First-principles data

Task: estimate the DFT (r2SCAN) result for the chlorine-on-oxygen substitutional defect in Ga$_2$O$_3$ (amorphous) (Ga–O bond distances of 1.81, 1.89 and 1.90 Å at this oxygen site before the defect is introduced) (remark: a learned potential made the glass; not checked against measurements; one site in one model; one of its charges may have a lower form; the ion has left its site, so it's more like an interstitial near a neutral vacancy; includes a lasting rearrangement of the glass).
Answer: trap depth E$_c$ − E$_t$ (+/-) -0.01 eV